Computed values

| Crystal | Symmetry | System | Method | Quadrupole coupling eQVzz/h of ⁶⁹Ga [MHz] | Net spin on the atom (in its Voronoi cell) [electrons] |
|---|---|---|---|---|---|
| β-gallium oxide | C2/m, no. 12 | pair made of a Be atom occupying a Ga lattice site and a Si atom occupying a Ga lattice site (Be_Ga–Si_Ga), charge +1, spin 1/2, on the Ga site with 4 O at a mean 1.84 Å and the Ga site with 4 O at a mean 1.84 Å, about Cs symmetry, nucleus: Ga with 6 O at 1.90 to 2.06 Å, 2.06 Å from the atom with the most spin, mean of 2 alike | PBEsol on HSE06 geometries | -16.2 | -0.005 |
| α-gallium nitride | - | Ir interstitial (Irᵢ), charge 0, spin 1/2, about Cs symmetry, nucleus: Ga with 4 N at 1.91 to 1.96 Å, 4.28 Å from the atom with the most spin | DD-PBE0 on HSE06 geometries | 3.87 | 0.000 |